free-standing monolayer 1H-MoS₂ with one Re_Mo substitutional defect and one adsorbed Ti atom
functional: rev-vdW-DF2 on r2SCAN+rVV10 geometries
remark: not checked against measurements
barrier to pass through the sheet from where it lands: 1.58 eV

GaS monolayer, free-standing, with one top-side S point vacancy and one In atom
functional: HSE06+rVV10 on r2SCAN+rVV10 geometries
remark: not checked against measurements
barrier to pass through the sheet from where it lands (from above): 2.75 eV
barrier to pass through the sheet from where it lands (from below): 2.53 eV

W adatom on free-standing O-doped 1H-MoSe₂ monolayer (one upper-face Se replaced by O)
functional: rev-vdW-DF2 on r2SCAN+rVV10 geometries
remark: not checked against measurements; the top is a crossing of two electronic states; a trap on the path costs more to leave; from below, a trap on the path costs more to leave
barrier to pass through the sheet from where it lands (from above): 0.91 eV

Ni adatom on a free-standing 1H-TaS₂ monolayer with a V_S2 column vacancy (top and bottom S of the same column missing)
functional: rev-vdW-DF2
remark: not checked against measurements
barrier to pass through the sheet from where it lands: 0.85 eV

Ga adatom on free-standing O-doped 1H-MoS₂ monolayer (one upper-face S replaced by O)
functional: r2SCAN+rVV10
remark: not checked against measurements
barrier to pass through the sheet from where it lands (from above): 5.32 eV
barrier to pass through the sheet from where it lands (from below): 4.88 eV

one lithium atom on an unsupported 1T-PtSe₂ monolayer with two selenium vacancies, one on each side, at the closest possible distance
functional: HSE06+rVV10 on r2SCAN+rVV10 geometries
remark: not checked against measurements; may not be converged
barrier to pass through the sheet from where it lands: 0.95 eV

single Sb adatom on a free-standing pristine InSe monolayer
functional: HSE06+rVV10 on r2SCAN+rVV10 geometries
remark: not checked against measurements; assumes that the spin changes freely
barrier to pass through the sheet from where it lands: 1.01 eV

single Li adatom on a free-standing pristine 1H-WSe₂ monolayer
functional: HSE06+rVV10 on r2SCAN+rVV10 geometries
remark: not checked against measurements
barrier to pass through the sheet from where it lands: 2.79 eV

one Zr atom on free-standing graphene with a four-atom hole (one C and its three neighbours)
functional: HSE06+rVV10 on r2SCAN+rVV10 geometries
remark: not checked against measurements; leaving the opening costs more
barrier to pass through the sheet from where it lands: 0.30 eV

Cu on free-standing pristine graphene under +4% biaxial strain (tensile)
functional: RPBE on r2SCAN+rVV10 geometries
remark: not checked against measurements
barrier to pass through the sheet from where it lands: 7.36 eV

one chromium atom on an unsupported 1T-HfSe₂ monolayer with two selenium vacancies, one on each side, at the closest possible distance
functional: r2SCAN+rVV10
remark: not checked against measurements; the empty opening is metastable; assumes that the spin changes freely
barrier to pass through the sheet from where it lands: 1.12 eV

one Ni atom on freestanding single-layer h-BN with an isolated B monovacancy
functional: RPBE on r2SCAN+rVV10 geometries
remark: not checked against measurements; leaving the opening costs more
barrier to pass through the sheet from where it lands: 0.88 eV

one tin atom on an unsupported 1T-PtSe₂ monolayer with two selenium vacancies, one on each side, at the closest possible distance
functional: RPBE on r2SCAN+rVV10 geometries
remark: not checked against measurements; leaving the opening costs more
barrier to pass through the sheet from where it lands: 1.44 eV

Na adatom on free-standing single-layer 1H-MoS₂ with a 21.8° tilt boundary of 5- and 7-fold rings containing S-S bonds
functional: HSE06+rVV10 on r2SCAN+rVV10 geometries
remark: not checked against measurements
barrier to pass through the sheet from where it lands: 3.41 eV

one lithium atom on an unsupported 1T-phase TiS₂ monolayer with one sulfur vacancy on the upper side
functional: RPBE on r2SCAN+rVV10 geometries
remark: not checked against measurements
barrier to pass through the sheet from where it lands (from above): 2.15 eV
barrier to pass through the sheet from where it lands (from below): 2.11 eV

single Na adatom on a free-standing pristine 1H-MoSe₂ monolayer
functional: RPBE on r2SCAN+rVV10 geometries
remark: not checked against measurements
barrier to pass through the sheet from where it lands: 5.74 eV